DFT (PBEsol) predicts that Al1 In1 Pd1 Ru1 in F-43m has a C44 of 76.65 GPa, a νH of 0.373, an aggregate compressional wave velocity VP of 5.055 km s⁻¹, a polycrystalline shear wave velocity of 2.276 km s⁻¹ and a Debye temperature derived from elastic moduli of 309.1 K. DFT (r2SCAN) predicts that ordered K0.5Na0.5Mg0.75Zn0.25P in Fmm2 has a V/N of 22.7 Å³ per atom. MACE-MPA-0 (machine-learned potential) gives H6 Rb3 Rh1 in Fm-3m (uniaxially strained by -2.4% along [110]) a V/N of 15.9 Å³ per atom. HSE06+D3 predicts that C2 I1 N1 O1 in P-1 has a calculated band gap Eg of 3.53 eV. DFT (r2SCAN) predicts that Sc1 Sr1 Te4 Y1 in P2/m has an average electron effective mass of 0.41 m_e. DFT (LDA) predicts that chalcopyrite CuBS2 has an E_f of -0.53 eV/atom. DFT (r2SCAN) predicts that Ag1 Au1 La1 Mg1 in R3m has a room-temperature resistivity of 22.3 μΩ·cm. HLE17 gives NaLiBe2As2 in P-3m1 a calculated band gap Eg of 2.26 eV. hybrid DFT (HSE06) gives Mg2 O6 Sr1 Te1 in R-3 a calculated band gap Eg of 4.90 eV. PET-OMat-S (machine-learned potential) predicts that C1 Hf2 N3 Ti2 in Pmm2 has a V/N of 10.9 Å³ per atom. TASK gives Ac1 Cs1 Se1 Te1 in R3m (uniaxially strained by -1.6% along [0001]) a calculated band gap Eg of 3.49 eV. DFT (PBEsol) predicts that Cd4 S3 Se3 Zn2 in P3m1 has a K0 of 59 GPa.